We ran DFT (r2SCAN) on a (112) slab of Mo₂CuAl₅ intermetallic [P4/mmm] and found that its E_vac − EF is 4.49 eV.
When a (212̄) slab of calcium gallium nitride Ca₃Ga₃N₅ [P1̄] is calculated with DFT (r2SCAN), the specific surface energy is 1.15 J m-2.
We ran DFT (r2SCAN) on VMnGa₅ intermetallic [Cmmm] and found that its volume is 15.0 Å³ per atom.
When a (145̄0) slab of Lu₃Pt₄ intermetallic [R3̄] is calculated with r2SCAN+rVV10, the E_vac − EF is 3.98 eV.
We ran OFR2 on Mg₄Cu intermetallic [C2/m] and found that its magnetization is 0.00 T and its absolute spin polarisation at the Fermi level is 0.00 %.
We ran hybrid DFT (HSE06) on Ba₁₆Hf₃Ti₁₂SiO₄₈ [I4mm] and found that its crystallographic density Dx is 6.52 g/cc and its energy relative to the most stable decomposition products is 34 meV/atom.
When a (112̄1) slab of ζ′-Ag₂Ga is calculated with DFT (r2SCAN), the specific surface energy is 0.80 J m-2.
We ran r2SCAN+rVV10 on Zr₅As₂Te₄ [C2/m] (remark: the magnetic order is undecided) and found that its magnetic moment per atom is 0.04 μB/atom.
We ran DFT (r2SCAN) on the titanium aluminum boride Ti₁₆Al₄₈B [Fm3̄m] (nonmagnetic calculation) and found that its volume is 15.5 Å³ per atom.
When Mg₂Zn₃SeS₄ [I4̄m2] is calculated with r2SCAN+rVV10, the bulk modulus B0 is 70 GPa.
When a (221) slab of Cu3Au-type VIr₃ is calculated with DFT (r2SCAN), the specific surface energy is 3.07 J m-2.
We ran r2SCAN+rVV10 on the cesium magnesium telluride Cs₆MgTe₄ [P6₃mc] and found that its shear modulus of elasticity is 6 GPa and its Young's modulus E is 16 GPa.
When a (011̄8) slab of CuGePS [R3m] is calculated with DFT (r2SCAN), the specific surface energy is 0.71 J m-2.
When Sc₈As₃Se₅ [I4/mmm] is calculated with DFT (r2SCAN), the volume is 20.4 Å³ per atom.
When the scandium molybdenum oxide ScMoO₄ [P1̄] is calculated with r2SCANh, the volume is 11.4 Å³ per atom.
When the potassium barium tin telluride KBa₁₅Sn₈Te₂₄ [P1] is calculated with HSEsol, the magnetic moment per atom is 0.00 μB/atom.
When Ir₅Sn₇ intermetallic [I4mm] is calculated with DFT (r2SCAN), the magnetic moment per atom is 0.00 μB/atom.
We ran DFT (r2SCAN) on a (011̄5) slab of MnCo₂Ga₄ intermetallic [R3̄m] and found that its E_vac − EF is 4.56 eV.
We ran DFT (r2SCAN) on a (303̄1) slab of BaPd₃Tl₂ intermetallic [P6mm] and found that its specific surface energy is 0.86 J m-2.
When a (105) slab of VBe₄ intermetallic [I4/mmm] is calculated with DFT (r2SCAN) (remark: perhaps lowered by a distortion), the specific surface energy is 2.40 J m-2.
We ran DFT (r2SCAN) on interstitial O in CaNbO3 [Pnma] and found that its interstitial oxygen binding energy is 3.33 eV, its lattice volume expansion due to a single oxygen interstitial is 2.3 Å³ and its Δμ_tot of the cell upon incorporation of a single O atom is 0.11 μB.
When the (211) surface of Sc2Ge2O7 [Fd-3m] is calculated with r2SCAN+rVV10 (remark: a learned potential puts a cut that couldn't be used 0.50 J/m² lower), the EA (semi-local DFT) is 3.32 eV and the ionization potential (semilocal DFT) is 7.59 eV.
When Sr₂Sn intermetallic [Pnma] is calculated with GLLB-SC, the calculated difference between the direct and fundamental band gaps (GLLB-SC) is 0.00 eV.
When Mg₃Al₂Ge₃O₁₂ [Ia3̄d] is calculated with DFT (r2SCAN), the calculated energy band gap is 4.42 eV.
We ran r2SCAN, against HSE06's band edges on a Rh substitutional on Sn (Rh_Sn) in BeSnAsP [Cc] and found that its depth of the donor charge transition level from the CBM is 1.13 eV, its acceptor ionisation energy (EA − EV) is 0.84 eV and its trap depth of the deepest defect level, relative to the nearest band edge is 0.55 eV.
We ran the study of doping limits (r2SCAN+rVV10, against HSE06's band edges) on MoO3-II [P21/m] and found that its E_pin(p-type) − E_VBM is 1.41 eV.
When a (100) slab of BaCa₃Ni₄(SO₄)₈ [C2] is calculated with r2SCAN+U, the specific surface energy is 0.54 J m-2.
When FeB₁₂S₁₁O₅₄ [P1] is calculated with r2SCAN+rVV10, the bulk modulus B0 is 41 GPa.
When a (100) slab of YZnAsO [P4/nmm] (against: CdTe) is calculated with r2SCAN+rVV10, the ionization potential (semilocal DFT) is 4.06 eV and the EA (semi-local DFT) is 2.47 eV.
We ran DFT (r2SCAN) on Fe₃Ir₄ intermetallic [I4/mmm] (partner: Cu(111)) and found that its work of adhesion at the interface with Cu(111) calculated with the r2SCAN functional is 3.61 J m-2.
We ran DFT (r2SCAN) on the (01-13) surface of Zr9O2N4 [P-3c1] and found that its specific surface energy is 2.07 J m-2.
When Cu2GeTeS2 [Cc] is calculated with r2SCAN+rVV10, the shear modulus of elasticity is 31 GPa and the Young's modulus E is 82 GPa.